Crystal & Symmetry & Functional & Remark & Result & measured \\
\hline
ordered Sn$_{0.5}$Ge$_{0.1}$Si$_{0.4}$ & Imm2, No. 44 & PET-OMat-S (machine-learned potential) & - & shear modulus (Hill average) 33.64 GPa; Young's modulus (Hill average) 82.52 GPa; Poisson's ratio (Hill average) 0.227; Vickers hardness (empirical estimate) 5.080 GPa; longitudinal speed of sound in a polycrystal 4.558 km/s; transverse speed of sound in a polycrystal 2.710 km/s & - \\
beta-AgLi & Pm$\bar{3}$m, No. 221 & MACE-MPA-0 (machine-learned potential) & - & shear modulus (Hill average) 15.35 GPa; Young's modulus (Hill average) 40.78 GPa; elastic constant C11 45.86 GPa; elastic constant C12 36.44 GPa; elastic constant C44 31.95 GPa & - \\
ordered Cd$_{0.75}$Zn$_{0.25}$Te & P3m1, No. 156 & Stillinger-Weber (force field) & - & shear modulus (Hill average) 20.03 GPa; Young's modulus (Hill average) 52.43 GPa; elastic constant C11 77.25 GPa; elastic constant C12 33.91 GPa; elastic constant C13 29.01 GPa; elastic constant C33 73.61 GPa & - \\
copper indium tin phosphide (CuInSn$_{2}$P$_{4}$) & I$\bar{4}$, No. 82 & PBE & doubtful & shear modulus (Hill average) 35.67 GPa; Young's modulus (Hill average) 89.82 GPa; elastic constant C11 93.18 GPa; elastic constant C12 46.96 GPa; elastic constant C13 46.14 GPa; elastic constant C33 93.97 GPa & - \\
titanium vanadium oxide (Ti$_{3}$VO$_{8}$) & C2/m, No. 12 & SevenNet-l3i5 (machine-learned potential) & - & shear modulus (Hill average) 90.63 GPa; Young's modulus (Hill average) 238.7 GPa & - \\
In$_{2}$Ga$_{2}$P$_{2}$SbAs & Cm, No. 8 & PET-MAD-S 1.6 (machine-learned potential) & - & shear modulus (Hill average) 32.66 GPa; Young's modulus (Hill average) 82.94 GPa; highest zone-centre vibration of the computed cell 341.2 cm⁻¹; energy relative to the Pm order with 62% unlike pairs 17.05 meV/atom; Poisson's ratio (Hill average) 0.270; Vickers hardness (empirical estimate) 4.932 GPa & - \\
Ag & Fm-3m & GFN1-xTB (tight binding) & - & shear modulus (Hill average) 22.04 GPa; Young's modulus (Hill average) 62.07 GPa; elastic constant C11 131.3 GPa; elastic constant C12 103.7 GPa; elastic constant C44 30.15 GPa; Poisson's ratio (Hill average) 0.408 & shear modulus 30.3 GPa (fcc), Young's modulus 75 GPa (fcc), C11 124 GPa (A1, single crystal, 298 K, adiabatic), C12 94 GPa (fcc, single crystal, 300 K), C44 45.4 GPa (cubic, 298 K), Poisson's ratio 0.38 (bulk) \\
scandium gallium aluminum nitride (Sc$_{2}$Ga$_{2}$Al$_{3}$N$_{7}$) & Cm, No. 8 & PET-OMAD-S (machine-learned potential) & - & shear modulus (Hill average) 150.4 GPa; Young's modulus (Hill average) 366.2 GPa & - \\